| Crystal | Space group | Method | Result |
|---|---|---|---|
| orthorhombic ordered Cd0.5Zn0.5PbO2 | Imm2 | r²SCAN+rVV10 | atomic volume 18 Å^3/atom |
| rhombohedral Ge7SSe5Te | R3m | PET-OMAD-S (machine-learned potential) | elastic constant C44 37.81 GPa; polycrystalline Poisson's ratio ν (Hill average) 0.253; v_L (polycrystal) 3.673 km/s; transverse sound velocity v_t of the polycrystalline aggregate 2.112 km/s; Θ_D (elastic) 248.5 K |